Calculations on a short-circuited SrRuO3/BaTiO3/SrRuO3 (001) capacitor with a tetragonal P4mm film and RuO2-terminated electrodes (21 cation planes thick, ending in BaO, cubic perovskite SrRuO3 strained to fit the film, abrupt single-domain model, planes counted from the interface that the polarization points away from) with r2SCAN+rVV10 (remark: not checked against measurements) yield an average cation Bader charge in cation layer 13 of 1.56 e, an average cation Bader charge in cation layer 14 of 2.30 e, an average cation Bader charge in cation layer 15 of 1.56 e, an average cation Bader charge in cation layer 16 of 2.30 e, an average cation Bader charge in cation layer 17 of 1.56 e and an average cation Bader charge in cation layer 18 of 2.30 e.